Calculated properties

HfTa3Ge4As3Se [P4mm, no. 99] by DFT-r2SCAN -> shear modulus 96 GPa, modulus of elasticity in tension 235 GPa
Nb13Ge3 [Fm-3, no. 202] by DFT-r2SCAN -> shear modulus 75 GPa, modulus of elasticity in tension 197 GPa
ordered Sn0.5Ge0.5Te [R3m, no. 160] by r2SCAN+rVV10 -> shear modulus 25 GPa, modulus of elasticity in tension 60 GPa
KTlSc3Te6 [C2, no. 5] by DFT-PBEsol -> shear modulus 15 GPa, modulus of elasticity in tension 38 GPa
Sn3SbAs2 [P-3m1] by r2SCAN+rVV10 -> shear modulus 39 GPa, modulus of elasticity in tension 98 GPa
Ti2PTe2 [R-3m] by r2SCAN+rVV10 -> shear modulus 28 GPa, modulus of elasticity in tension 70 GPa
MnCo [Pm-3m] by DFT-r2SCAN -> shear modulus 119 GPa, modulus of elasticity in tension 299 GPa
Ga4Bi3Sb [I-42m, no. 121] by DFT-r2SCAN -> shear modulus 27 GPa, modulus of elasticity in tension 67 GPa
CsPbSb [P3m1, no. 156] by r2SCAN+rVV10 -> shear modulus 11 GPa, modulus of elasticity in tension 28 GPa
LaAg3Zn2 [P6/mmm, no. 191] by DFT-r2SCAN -> shear modulus 33 GPa, modulus of elasticity in tension 87 GPa
TiMn3B4 [Pm, no. 6] by DFT-r2SCAN -> shear modulus 174 GPa, modulus of elasticity in tension 391 GPa
RbGaTe2 [C2/m, no. 12] by r2SCAN+rVV10 -> shear modulus 8.1 GPa, modulus of elasticity in tension 20.6 GPa
NiMnPt2O6 [Cmmm, no. 65] by r2SCAN+U -> shear modulus 76 GPa, modulus of elasticity in tension 203 GPa
Cu6AlSi [Pmm2] by DFT-r2SCAN -> shear modulus 59 GPa, modulus of elasticity in tension 158 GPa
ZnIn2HfN4 [Pmn2_1, no. 31] by r2SCAN+rVV10 -> shear modulus 53 GPa, modulus of elasticity in tension 144 GPa
Cd2SiTe4 [I-4] by r2SCAN+rVV10 -> shear modulus 17 GPa, modulus of elasticity in tension 43 GPa
LiCaMgPTe [P3m1, no. 156] by DFT-r2SCAN -> shear modulus 34 GPa, modulus of elasticity in tension 82 GPa
Cs6TlGaSb4 [P21/m] by DFT-r2SCAN -> shear modulus 4 GPa, modulus of elasticity in tension 11 GPa
MgPtH [P4/mmm, no. 123] by DFT-r2SCAN -> shear modulus 45 GPa, modulus of elasticity in tension 119 GPa
Cs3AsS3 [P2_13, no. 198] by r2SCAN+rVV10 -> shear modulus 5 GPa, modulus of elasticity in tension 13 GPa
Si(SeO3)2 [Pa-3, no. 205] by r2SCAN+rVV10 -> shear modulus 58 GPa, modulus of elasticity in tension 139 GPa
WRe2C2 [P63/mmc] by DFT-r2SCAN -> shear modulus 282 GPa, modulus of elasticity in tension 690 GPa
alpha-HfW2O8 by r2SCAN+U -> shear modulus 34 GPa, modulus of elasticity in tension 92 GPa
Hf2BeB [Amm2] by DFT-r2SCAN -> shear modulus 123 GPa, modulus of elasticity in tension 293 GPa